compound  system  functional  remark  core-level Sn 3d5/2 binding energy (from the vacuum level of the adsorbate-free surface, calibrated to one measured line) [eV]
(101) face of alpha-cristobalite SiO2 with 2.4 O-bound trimethylsilyl groups and 2.4 OH groups per square nanometre  Sn atom (in C4H12N2Sn, which has no bond to the surface; bonded to 2 N) of reacted Sn(NMe2)4 (split into C4H12N2Sn (with no bond to the surface), C2H6N (on Si) and C3H9N (with CH3 from the slab, with no bond to the surface)), θ = 0.61 nm⁻²  PBEsol ΔSCF on r2SCAN+rVV10 geometries  its lab check passed, but had no case like this; one of several forms of this termination; its calibration, in a metal, may not carry over; other products may be lower  489.82